Formula	Case	Functional	Remark	d_N-Hf (new bond, product state) [angstrom]
chlorinated monoclinic HfO2(-111), with 2.3 terminal Cl and 6.9 bridging Cl per nm²	reaction Cl* + HfCp(NMe2)3 → NMe2* + Hf(C5H5)Cl(NMe2)2 (HfCp(NMe2)3 = (cyclopentadienyl)tris(dimethylamido)hafnium), 1.31 nm² cell	r2SCAN+rVV10	includes the strain of a crowded layer	2.08